Computed values

r2SCAN predicts that L12 Ni3Fe (space group Pm-3m) (on the lattice of Ni3Al) has a calculated bandgap of 0.00 eV.
LDA predicts that ordered W0.5Mo0.5Se2 (space group P-6m2) has an average electron effective mass of 0.47 m₀.
PBEsol gives AlRu (space group P-6m2) a ρ of 7.755 g cm⁻³, a mean NN distance of 2.547 Å, an a of 2.855 Å, a unit-cell edge length c of 3.885 Å and an average nearest-neighbor distance at the 12-coordinate Ru site of 2.701 Å. When AlRu (B2, Pm-3m) is measured, the density is 7.95 g/cm³.
r2SCAN gives CuCo4Cr3O12 (space group Im-3) a maximum local spin moment of 2.900 μB.
PBEsol gives HfVO4 (space group Pc) a net spin moment of 0.17 μB/atom.
PBEsol predicts that PbSiGe2 (space group R3m) ((11-20) biaxial strain, ε∥ = -3%, ε⊥ = 0) has a DOS within ~0.2 eV of EF of 0.125 states/eV per atom.
MACE-MPA-0 (machine-learned potential) gives AlY3O6 (space group Cm) a G_Hill of 41.33 GPa, an E_VRH of 105.0 GPa, a ν_VRH of 0.271, a longitudinal wave speed cL in a polycrystal of 5.501 km s⁻¹, a speed of sound (shear waves, polycrystal) of 3.086 km s⁻¹ and a Debye temperature from elastic constants of 415.4 K.
SevenNet-0 (machine-learned potential) predicts that AlGaInP3 (space group Cm) has a lowest Γ-point phonon frequency excluding acoustic modes (imaginary reported as negative) of 80.47 1/cm.
r2SCAN gives Pd2IrCo2Si5 (space group P4mm) (P = 9 GPa) a DOS within ~0.2 eV of EF of 0.493 states/eV per atom.
HSEsol predicts that antiperovskite SnSr3O (space group Pm-3m) has a calculated bandgap of 0.17 eV.
r2SCAN predicts that Ga2Al3Sb5 (space group Imm2) (-2.25% biaxial strain in the (100) plane) has a largest Ga–ligand distance in the first coordination shell of 2.651 Å and an εzz (z normal to the (100) plane) of 1.425 %.
PBEsol gives Ta2YLaO8 (space group P2) (+1.6% strain applied along the [001] axis) an a of 5.178 Å, a lattice parameter b of 5.521 Å, a unit-cell edge length c of 5.465 Å, a ρ of 7.691 g cm⁻³, a mean NN distance of 1.996 Å and a minimum distance from Y to its nearest neighbors of 2.300 Å.